{"formula": "bismuthyl nitrate", "sg": "Aem2", "case": "non-spin-polarized", "xc": "r²SCAN+rVV10", "mean atomic volume [Å^3/atom]": 13.1}
{"formula": "IrTbP", "sg": "I41md", "xc": "r2SCAN", "mean atomic volume [Å^3/atom]": 18.7}
{"formula": "Zn2NH2F3", "sg": "P2221", "xc": "HSEsol", "mean atomic volume [Å^3/atom]": 12.7}
{"formula": "NaCl-type yttrium monohydride", "xc": "r2SCAN", "mean atomic volume [Å^3/atom]": 15.1}
{"formula": "Ca3NaSiS3", "sg": "Pban", "xc": "r2SCAN", "mean atomic volume [Å^3/atom]": 23.1}
{"formula": "AlGa2Ir2", "sg": "Immm", "xc": "r2SCAN", "mean atomic volume [Å^3/atom]": 14.0}
{"formula": "PtPd2Co2", "sg": "P4/mmm", "xc": "r2SCAN", "mean atomic volume [Å^3/atom]": 13.6}
{"formula": "monoclinic germanium arsenide", "xc": "HSEsol", "mean atomic volume [Å^3/atom]": 23.2}
{"formula": "Co23BeO24", "sg": "P1", "xc": "r²SCAN+U", "mean atomic volume [Å^3/atom]": 11.7}
{"formula": "RbBaZrNbO6", "sg": "F-43m", "xc": "LDA", "mean atomic volume [Å^3/atom]": 13.5}
{"formula": "RbY20Ge18Te2", "sg": "Cmmm", "xc": "r2SCAN", "mean atomic volume [Å^3/atom]": 24.3}
{"formula": "Zr14N19", "sg": "C2/m", "xc": "r2SCAN", "mean atomic volume [Å^3/atom]": 13.4}